Co7Ru [Pmmm] | GAM | magnetic moment: 1.68 μB per atom
Ba3NiO4 [R-3c], +1% uniaxial strain along [0001] | DFT-r2SCAN | magnetic moment: 0.25 μB per atom
FePt2Ni [P4/mmm], +1.5% biaxial strain in the (001) plane | HISS | magnetic moment: 1.44 μB per atom
Hg2Mn2SeTe3 [P3m1], on the lattice of Hg2Zn2SeTe3 | DFT-HSE06 | magnetic moment: 1.25 μB per atom
CuPdCo4 [P-6], keeping the Co4NiCu lattice | HSEsol | magnetic moment: 1.34 μB per atom
Sm3LaN4 [Pm-3m] | DFT-PBEsol | magnetic moment: 1.88 μB per atom
BaCrS2 [P4/nmm], -1.5% biaxial strain in the (001) plane | DFT-r2SCAN | magnetic moment: 1.00 μB per atom
Ti2TaHfO8 [C2/m], +3% (001) biaxial strain | DFT-r2SCAN | magnetic moment: 0.08 μB per atom
VZr2S4Se2 [P3m1] | r²SCAN+D3(BJ) | magnetic moment: 0.11 μB per atom
FeScO3 [P4mm] | DFT (LDA) | magnetic moment: 0.00 μB per atom
Pb2GaFe5 [I4/mmm] | DFT (LDA) | magnetic moment: 1.54 μB per atom
CoIrScGe [F-43m], at 20 GPa | DFT-HSE06 | magnetic moment: 0.25 μB per atom
Mn2Co3Ni5 [P4/mmm] | optPBE-vdW | magnetic moment: 1.10 μB per atom
CoFe2 [P-3m1], +2.4% (0001) biaxial strain | HSE12s | magnetic moment: 2.65 μB per atom
SnVS3Se [Pm], keeping the TaSnS3Se lattice | rev-vdW-DF2 | magnetic moment: 0.08 μB per atom
VHfS3Te [P3m1], +3% (0001) biaxial strain | DFT-HSE06 (remark: doubtful: the k-mesh, or the interpolation on it, may be too coarse) | magnetic moment: 0.24 μB per atom